First-principles data

titanium ditelluride (TiTe₂), 2D form, parallel-stacked bilayer, Te on top of Te | PBE+D3(BJ) | density of states within about 0.2 eV of the Fermi level 0.490 states/eV per atom | binding energy of the two layers 0.352 J/m²
MoTe2, sheet, two layers, parallel, Te over a hollow | rev-vdW-DF2 | lattice constant a 3.544 Å | mean distance to the nearest neighbour 2.732 Å | height between the outermost atoms 10.73 Å | spacing of the two layers' centres 7.111 Å
ScSbSeTe2, sheet, two layers, parallel, Se over Te | PET-OMAD-S+D3(BJ) (machine-learned potential) | binding energy of the two layers 0.444 J/m²
Co₄NiCu₃ (space group P2, No. 3) | LDA | density of states within about 0.4 eV of the Fermi level 1.147 states/eV per atom | spin polarisation near the Fermi level -64.96 % | largest spin moment on one atom 1.574 μB
ZnCdHg2S4 (space group Pm), 1 + 1 superlattice | Stillinger-Weber (force field) | bulk modulus 67 GPa
BiSbTe₃, 2D form, 180°-twisted bilayer, Te-on-Sb stacking | PBE+D3(BJ) | binding energy of the two layers 0.437 J/m²
NbMoS₄ (space group Cm, No. 8) | rVV10 | volume 19.1 Å³/atom
Y₂Fe₂CuNi₆Pt (space group P-6m2, No. 187), m/n superlattice, m = 1, n = 1 | r2SCAN | calculated band gap 0.00 eV